Simulation summary

* B at the coincidence interface of Cu(111) with Ta-terminated WC-type TaN(0001), one solute atom per 0.66 nm², matched at 4:3 surface cells, rotated by 30°, TaN strained by -0.6% and -0.6%: r²SCAN (remark: not checked against measurements; an idealized interface, with no sites tried inside the TaN; the host has moments that may be an artifact; the conductor would break within itself first) free surface segregation energy, bulk Cu interstitial site → TaN fracture surface (negative when surface-bound) -1.65 eV
* C solute at the CSL-matched Cu(111)‖W(110) interface, one solute atom per 1.11 nm², matched at 10:8 surface cells, rotated by 5.3°, W strained by -0.3% and -2.3%: r²SCAN (remark: not checked against measurements; an idealized interface, with no sites tried inside the W; the conductor would break within itself first) interstitial-solute segregation energy to the Cu fracture surface from bulk copper (negative for favorable segregation) -0.31 eV